First-principles data

Ba2Pd3In [R-3m], neutral N interstitial defect (N_i), 24 atoms per supercell, pure elements as reference by PBEsol -> formation energy 0.82 eV
CaRuCoSi2 [I-4m2], neutral native Co interstitial (Co_i), 25 atoms per supercell, pure elements as reference by SevenNet-0 (machine-learned potential) -> formation energy 1.71 eV
ordered Zr0.25Ti0.75Zn2 [P3m1], neutral Ti vacancy defect (Vac_Ti) (next to 1 Ti, 12 Zn and 3 Zr), 36 atoms per supercell, pure elements as reference by r²SCAN+D3(BJ)-ATM -> formation energy 2.42 eV
W5Mo7 [P2/m], neutral W vacancy defect (Vac_W) (site 3 of 4), W-rich limit, 24-atom supercell by PBEsol -> formation energy 3.24 eV
ordered ZrW0.5Mo0.5C2 [P2/m], neutral Zr on the W site (Zr_W), 32 atoms per supercell, pure elements as reference by PET-OMat-S (machine-learned potential) -> formation energy -1.71 eV
Hf2CoAl8 [P4/mmm], neutral Al vacancy defect (Vac_Al) (site 1 of 3), 33 atoms per supercell, pure elements as reference by PBEsol -> formation energy 1.36 eV
Ca3Au8Sn3 [P-1], neutral Au vacancy defect (Vac_Au) (10-fold site), 28 atoms per supercell, pure elements as reference by PBEsol -> formation energy 0.74 eV
W2S3Se [Imm2], neutral O interstitial, 24-atom cell, from the pure elements by rVV10 -> formation energy -0.08 eV
Ca2NiAgC [P4/mmm], neutral C on the Ni site (C_Ni), 30 atoms per supercell, pure elements as reference by HSE06 (remark: doubtful: it includes the strain energy of another functional's geometry) -> formation energy 0.58 eV
Rb2Zn2OS2 [C2/m], neutral O vacancy, 28-atom cell, from the pure elements by optB88-vdW (remark: doubtful: it includes the strain energy of another functional's geometry) -> formation energy 4.46 eV
MgAg6Al [P-6m2], neutral N interstitial, 24-atom cell, from the pure elements by HSE06 (remark: doubtful: it includes the strain energy of another functional's geometry) -> formation energy 1.57 eV
Ti2VSi3 [Amm2], neutral Si-on-Ti antisite (site 1 of 2), 36-atom cell, from the pure elements by r²SCAN -> formation energy 0.95 eV
Sr3AlO [Pm-3m], neutral Al vacancy defect (Vac_Al), 40 atoms per supercell, pure elements as reference by mBEEF (remark: doubtful: it includes the strain energy of another functional's geometry) -> formation energy 0.65 eV
ordered Sr0.75Ca0.25Al2 [Cm], neutral Al vacancy defect (Vac_Al) (site 2 of 4), 36 atoms per supercell, pure elements as reference by r²SCAN -> formation energy 1.22 eV
Sr2WAgO6 [C2/m], neutral O vacancy defect (Vac_O) (next to 1 W), 30 atoms per supercell, pure elements as reference by PBEsol -> formation energy 1.50 eV
KGaCr2O8 [C2/m], neutral Cr vacancy defect (Vac_Cr), 36 atoms per supercell, pure elements as reference by r²SCAN+rVV10 (remark: doubtful: it includes the strain energy of another functional's geometry) -> formation energy 10.68 eV